Calculated properties

| crystal | symmetry | functional | formation energy [eV/atom] | observed |
|---|---|---|---|---|
| monoclinic C₆O₂F₄ | P2₁/c, #14 | r²SCAN+rVV10 | -0.79 | - |
| LaVGe3 | P63/mmc | DFT (PBEsol) | -0.64 | - |
| triclinic AgVCl₅ | P-1, #2 | HSE06 hybrid DFT | -1.12 | - |
| monoclinic LiNi₃AlO₅ | Cm, #8 | HSE06 hybrid DFT | -1.99 | - |
| tetragonal Ag₂MgSiSe₄ | I-42m, #121 | r²SCAN+rVV10 | -0.57 | - |
| AlTi₄N₃ MAX phase | - | r2SCAN meta-GGA | -1.64 | - |
| orthorhombic Sc₃As₂ | Pnma, #62 | r2SCAN meta-GGA | -1.31 | - |
| fluorite-type CoSi₂ | Fm-3m, #225 | r2SCAN meta-GGA | -0.40 | formation enthalpy -102.9 kJ/mol, or -0.3555 eV/atom |
| orthorhombic Hf₃S₄ | Cmmm, #65 | r2SCAN meta-GGA | -1.64 | - |
| orthorhombic TiIrSi | Pnma, #62 | r2SCAN meta-GGA | -1.07 | - |
| rhombohedral Li₃LaS₃ | R-3, #148 | r2SCAN meta-GGA | -1.83 | - |
| monoclinic YI₂Cl | C2/m, #12 | r²SCAN+rVV10 | -1.96 | - |
| monoclinic Fe₆Al₅Ge | P2/m, #10 | r2SCAN meta-GGA | -0.15 | - |
| rhombohedral SrAl₂As₂O₇ | R32, #155 | r2SCAN meta-GGA | -2.53 | - |
| orthorhombic Sr₅(BO₃)₃Br | C222₁, #20 | PBE0 | -2.91 | - |
| Sr2GaTaO6 | I4/m | r2SCAN meta-GGA | -3.05 | - |